DFT results

| formula | space group | system | method | remark | result |
|---|---|---|---|---|---|
| ordered MoS<sub>1.75</sub>Te<sub>0.25</sub> | No. 156 | Fe<sub>Mo</sub> (site 4 of 4), 1 of 12 replaced | r2SCAN+rVV10 | - | calculated gap between filled and empty levels 0.000 eV |
| KOsOCl<sub>4</sub> | No. 12 | - | DFT-r2SCAN | doubtful: it includes the strain energy of another functional's geometry | formation energy -1.21 eV per atom |
| La<sub>3</sub>Co<sub>2</sub>Ni<sub>4</sub> | No. 12 | - | DFT-r2SCAN | - | density of states within about 0.4 eV of the Fermi level 0.829 states/eV per atom |
| cupric oxide (CuO) | No. 131 | Co<sub>Cu</sub>, 1 of 16 replaced | DFT-r2SCAN | - | density of states within about 0.4 eV of the Fermi level 0.292 states/eV per atom; spin polarisation near the Fermi level -5.89 %; net spin moment of the cell 1.253 μB; largest spin moment on one atom 1.400 μB |
| Mg<sub>2</sub>ZnS<sub>2</sub>Se | No. 36 | (110) surface, slab thickness = 6.0 Å | DFT-HSE06 | - | surface energy 0.47 J/m² |
| SrPtNiGa<sub>2</sub> | No. 129 | Ni<sub>Ga</sub>[0] (4-fold site), supercell of 30 atoms | HISS | - | density of states within about 0.4 eV of the Fermi level 0.382 states/eV per atom |
| CaCo<sub>2</sub>BP | No. 107 | (100) surface, slab thickness = 3.6 Å | DFT-r2SCAN | - | density of states within about 0.2 eV of the Fermi level 0.978 states/eV per atom |
| TaRh<sub>2</sub>Zn | No. 139 | (100) surface, slab thickness = 6.1 Å | DFT-PBEsol | - | work function 4.64 eV |